Calculated properties

* Sc3AlSi2 (scandium aluminum silicide) (Immm, orthorhombic): optPBE-vdW DOS near E_F (about ±0.2 eV) 0.612 states/eV per atom, Hill-averaged shear modulus G_H 60.52 GPa, VRH-averaged elastic modulus E 148.5 GPa, Hill-averaged Poisson ratio 0.227, aggregate compressional wave velocity V_P 7.340 km s⁻¹, S-wave velocity of the polycrystalline material 4.362 km s⁻¹
* intermetallic MgScPtAu (F-43m, cubic), on the lattice of MgScPtCu: AM05 DOS near E_F (about ±0.2 eV) 0.453 states/eV per atom, average Fermi velocity 8.304 10⁵ m/s
* ZrVRu2 (P4/mmm): DFT (PBEsol) DOS near E_F (about ±0.2 eV) 1.258 states/eV per atom, average Fermi velocity 2.149 10⁵ m/s, Hill-averaged shear modulus G_H 57.05 GPa, VRH-averaged elastic modulus E 157.8 GPa, elastic constant C11 361.0 GPa, elastic constant C12 117.4 GPa
* intermetallic CaMg2Ag2 (I4/mmm, tetragonal), +2% biaxial strain in the (100) plane: vdW-DF2 DOS near E_F (about ±0.2 eV) 0.525 states/eV per atom, total energy per atom referenced to zero strain 3.482 meV atom⁻¹, avg. in-plane stress (+ = tension) 0.944 GPa